ordered NiGe0.5Si1.5 [#129], dilute limit of P doping by r2SCAN => enthalpy of solution of P 0.16 eV, enthalpy of solution of P at saturation 0.47 eV, change in supercell volume due to one P atom -1.2 Å³, heat of solution at saturation minus that from the element 0.31 eV
ordered CoGe0.25Si1.75 [#215], dilute limit of P doping by r2SCAN => enthalpy of solution of P -0.74 eV, enthalpy of solution of P at saturation -0.30 eV, change in supercell volume due to one P atom -3.9 Å³, heat of solution at saturation minus that from the element 0.44 eV
KSn2Ge3 [#12], dilute limit of P doping by r2SCAN => enthalpy of solution of P 0.10 eV, enthalpy of solution of P at saturation 0.73 eV, change in supercell volume due to one P atom -3.6 Å³, heat of solution at saturation minus that from the element 0.62 eV
NbGe2 [Cmcm], dilute P solute by r2SCAN => enthalpy of solution of P -0.21 eV, enthalpy of solution of P at saturation 1.58 eV, change in supercell volume due to one P atom -1.8 Å³, heat of solution at saturation minus that from the element 1.79 eV
Ni3GeSi5 [#156], dilute limit of P doping by r2SCAN => enthalpy of solution of P 0.09 eV, enthalpy of solution of P at saturation 0.39 eV, change in supercell volume due to one P atom -1.6 Å³, heat of solution at saturation minus that from the element 0.31 eV
fluorite-type CoSi2, dilute limit of P doping by r2SCAN => enthalpy of solution of P -0.27 eV, enthalpy of solution of P at saturation 0.18 eV, change in supercell volume due to one P atom -1.1 Å³, heat of solution at saturation minus that from the element 0.44 eV